Simulation summary

1. methylated amorphous SiO2 (a model of SiOCH), with 2.8 Si-CH3 and 1.4 OH per nm², reaction C3H9Si* + H2 → C3H10Si + H* at a full inhibitor layer of (diethylamino)trimethylsilane (bound by SiMe3(NEt2) + H* → SiC3H9* + C4H11N; 0.7 per nm²), 1.45 nm² cell, gas at 10 Pa: transition-state theory on optB88-vdW//r2SCAN+rVV10 (remark: r2SCAN+rVV10 missed its lab check on layers' densities and losses; one patch of a glass that a learned potential made; the slab may have a lower form) Arrhenius activation energy of the reaction from the adsorbed state (250 °C) 2.61 eV, log10 of the rate constant of the reaction from the adsorbed state in s⁻¹ (250 °C) -14.7, log10 of the reverse rate constant in s⁻¹ (250 °C) -3.0, Arrhenius activation energy of desorption of the gaseous product (250 °C) 0.52 eV, log10 of the rate constant of desorption of the gaseous product in s⁻¹ (250 °C) 10.7, log10 of the reaction probability per collision (250 °C) -27.2
2. a-Si₃N₄ with an areal density of 4.3 per nm² for NH₂ and 4.3 per nm² for NH, reaction N-H* + Si3H8 → N-SiH2(SiH3)* + SiH4, 1.16 nm² slab cell, gas phase at 10 Pa: transition-state theory on r2SCAN+rVV10 (remark: this method missed its lab check on sticking probabilities; its edge-sharing tetrahedra may be unusually reactive; one patch of a glass that a learned potential made; other bonds change too; the saddle may be that of another motion; the slab has a lower form) Arrhenius activation energy of the reaction from the adsorbed state (250 °C) 1.20 eV, log10 of the prefactor of the reaction from the adsorbed state in s⁻¹ (250 °C) 12.6, log10 of the rate constant of the reaction from the adsorbed state in s⁻¹ (250 °C) 1.0, log10 of the reverse rate constant in s⁻¹ (250 °C) -4.5, log10 of the reaction probability per collision (250 °C) -11.3